compound; space group; case; method; remark; result
amorphous phase of Ga2O3; -; reaction Ga-O + HCl → Ga-Cl + H-O of one molecule with one Ga-O bond, one typical bond, r = 1.84 Å, θ(Ga–O–Ga) = 114°/114° to it, nearest neighbors of attacked Ga: 4 O, of leaving O: 3 Ga; r2SCAN+rVV10; "this method missed its lab check on reaction energies; a learned potential made the glass; other bonds change too; the search is unsure in glasses with a metal; the molecule falls apart with no barrier; the attacked bond doesn't fully break"; energy of reaction from the separated gas molecule and glass, negative when energetically favored 0.77 eV
near-surface diffusion of atomic O into the Ir(100) slab; -; O coverage 1.7 × 10¹⁴ cm⁻², on-surface → subsurface (to 2.15 Å depth), lowest-energy site for each; r2SCAN+rVV10 + harmonic transition-state theory on rescaled rev-vdW-DF2 geometries and vibrations; "the same calculation in rev-vdW-DF2 missed its lab check; the real surface reconstructs, unlike this one"; "base-10 logarithm of the rate constant in s⁻¹ at 200 °C -23.8; base-10 logarithm of the rate constant in s⁻¹ at 300 °C -17.4; base-10 logarithm of the rate constant in s⁻¹ at 400 °C -13.0"
reaction 2 MoF6(g) + 4 (CH3)3CNH2(g) → Mo2N(s) + 4 CH3C(CH2)CH3(g) + 3/2 N2(g) + 12 HF(g); -; -; r2SCAN+rVV10//rev-vdW-DF2; this method missed its lab check, putting depositions too far uphill; "ΔE_elec of reaction 9.03 eV; Gibbs reaction energy at 200 °C, all gases at 1 bar each 0.08 eV; Gibbs reaction energy at 300 °C, all gases at 1 bar each -1.61 eV; Gibbs reaction energy at 400 °C, all gases at 1 bar each -3.30 eV"
α-cristobalite SiO2(101) with a single-silanol density of 4.9 nm⁻²; -; "reaction O-Nb(OEt)4* + H2O → O-Nb(OH)(OEt)3* + EtOH (co-reactant's ligand exchange; following O-H* + Nb(OEt)5 → O-Nb(OEt)4* + EtOH; the grafted Nb is bonded to one O and one OH of the surface), in-plane supercell area of 1.63 nm²"; rev-vdW-DF2//r2SCAN+rVV10; r2SCAN+rVV10 missed its lab check on barriers; "reaction barrier with respect to the adsorbed initial state 0.29 eV; energy of the transition state with respect to the infinitely separated reactants -0.53 eV; reverse energy barrier from the product state before desorption 0.17 eV"
the sublimation Zn2(C17H32N3)2(Et)2(s) → Zn2(C17H32N3)2(Et)2(g) (C17H32N3 has SMILES CCN(CC)C(=NC1CCCCC1)[N-]C1CCCCC1); -; molecular crystal, space group P-1; PBE0-D4//rev-vdW-DF2; the same calculation in rev-vdW-DF2 missed its lab check on differences between like compounds; "sublimation energy excluding zero-point and thermal contributions 162.3 kJ/mol; enthalpy of sublimation at 298 K 159.9 kJ/mol; DFT-D4 dispersion term in the electronic sublimation energy 202.2 kJ/mol"
Si–Ge bond oxidation in SiH2(GeH3)-GeH3 (SiGe cluster model) by aqueous H2O2; -; etchant conc. 1 M, 2 added explicit waters, alternate to the lowest path located, single-step oxidation mechanism; LC-ωPBE-D3(BJ)/SMD//B3LYP-D4; "this method missed its lab check; ωB97M-V's barriers for Ge and SiGe are far above those from measured etch rates"; effective activation Gibbs energy at 25 °C (maximum rise above the lowest preceding minimum, reactants included) 161.2 kJ/mol
θ-Al2O3; -; substitutional Mg on the Al site, 6-coordinate Al site, mean Al–O bond length 1.93 Å, spin-only moments 2 μB (charge +1) and 1 μB (charge 0); HSE; such energies were too low in their lab check; "classical (Franck-Condon) emission energy for radiative electron capture at charge +1 5.20 eV; vertical optical ionization energy, hole to the valence band, initial charge state +1 1.38 eV"
CoSi2; Fm-3m; interstitial O, another low site, O next to 2 Si and 2 Co, 1.33 Å from the nearest ideal Si site; r²SCAN; -; "nearest O–Si separation 1.65 Å; nearest O–Co separation 1.98 Å"
amorphous Ga-Zn oxide (Ga:Zn = 2:1); -; "Ga atom (bonded to 4 O; 3.49 Å from the defect) at an O vacancy with one H 2.6 Å away (charge -1; as H on metal; the missing O was bonded to 3 Ga; the metals nearest to the vacant site are Ga at 1.4 Å, Ga at 1.6 Å, Ga at 2.2 Å, Ga at 3.4 Å and Zn at 3.4 Å)"; LAK on r2SCAN geometries; "such values missed their lab check; a learned potential made the glass; metals trap two of the electrons; the sign means little, as η is near 1"; C_Q (e²qQ/h) of ⁷¹Ga -26.4 MHz
Os; No. 194; Cd dissolved; r²SCAN; this method missed its lab check on differences between solutes; Q_vac (equilibrium, from the most stable site) 5.82 eV
a-InGaZnO (In:Ga:Zn = 1:2:1); -; "Zn atom (bonded to 4 O; 2.57 Å from the defect) at interstitial H (charge -1; as a hydroxyl; nearest metals Ga at 2.2 Å, Zn at 2.4 Å, Zn at 2.5 Å, Ga at 2.5 Å and Zn at 2.6 Å)"; LAK on r2SCAN geometries; "such values missed their lab check; a learned potential made the glass; metals trap two of the electrons, and in HSE06 such forms are almost never as stable as charge +1; includes a lasting rearrangement of the glass"; C_Q(⁶⁷Zn) -28.2 MHz
reaction Rh(MeCp)(chd)* → Rh(cyclo[CH2CHCHCHCHCH])(MeCp)* + H* on Rh(211) precovered with 7.9 O per nm²; -; 1.78 nm² cell, chd: 1,3-cyclohexadiene; r2SCAN+rVV10//rev-vdW-DF2; "the same calculation in rev-vdW-DF2 missed its lab check on clean surfaces' barriers; the surface itself rearranges; the layer rearranges into a higher form than its reference, and a lower one may exist; the slab's lower magnetic state isn't used"; energy of the activated complex relative to the reactant in the gas phase -1.05 eV
SiHCl3(ads) → SiCl3(ads) + H(ads) on TaSi2(10-12) (Si termination, F precoverage 15.7 nm⁻²); -; in-plane cell area 1.53 nm²; optB88-vdW//rev-vdW-DF2; "the same calculation in rev-vdW-DF2 missed its lab check on clean surfaces' barriers; the layer has a lower arrangement that the search missed; the surface itself rearranges; counts from the reactant's rearranged layer; the top may be too high, as its layer is in a higher form than the reactant's; the search may have missed a lower arrangement of the layer; may include a further rebuilding of the surface"; energy of the activated complex relative to the reactant in the gas phase 1.43 eV
ligand-exchange pathway from MoF6 + In(CH3)3 to Mo(CH3)F5 + In(CH3)2F in the gas phase; -; -; ωB97M-V//ωB97X-D3(BJ) (ωB97X-V for some structures); -; "κ_Eck at 100 °C for the highest-lying TS 1; κ_Eck at 200 °C for the highest-lying TS 1; κ_Eck at 300 °C for the highest-lying TS 1; κ_Eck at 400 °C for the highest-lying TS 1"
bixbyite In2O3; Ia-3; Te on O's site, net spin 0 μB at charge +4 and 1 μB at charge +3; DD-r2SCAN; "it has rearranged away from the named sites; one charge is never the lowest (negative U); such values missed their lab check"; vertical photoionisation energy for electron release from charge state +3 2.39 eV
amorphous In-Zn oxide (In:Zn = 1:5); -; "Zn atom (bonded to 4 O; 2.42 Å from the defect) at interstitial H (charge +1; as a hydroxyl; nearest metals Zn at 2.4 Å, Zn at 2.4 Å, Zn at 2.6 Å, Zn at 2.6 Å and In at 2.7 Å)"; LAK on r2SCAN geometries; "such values missed their lab check; a learned potential made the glass"; C_Q(⁶⁷Zn) -14.4 MHz